DFT results

| compound | symmetry | functional | result |
|---|---|---|---|
| ZrTiIr2Sb2 | #6 | r2SCAN | energy above the ground-state hull 12 meV atom⁻¹; cohesion energy 5.96 eV/atom; mass per unit volume 10.5 g cm⁻³; ΔE_f with SOC -0.998 eV/atom |
| Mn7W(PO4)12 | #1 | r2SCAN+U | N_3d(E_F) of Mn in states/(eV·Mn atom) 0.059; N_5d(E_F) of W in states/(eV·W atom) 0.005; N_3p(E_F) of P in states/(eV·P atom) 0.003; N_2p(E_F) of O in states/(eV·O atom) 0.31 |
| NaRhSi2O6 | #15 | r2SCAN | average electron effective mass 2.00 m₀ |
| La2Mg4NiCu | #38 | r2SCAN | C11 72.4 GPa; C12 45.7 GPa; C13 29.1 GPa; C22 69.2 GPa; C23 36.3 GPa; C33 92.4 GPa |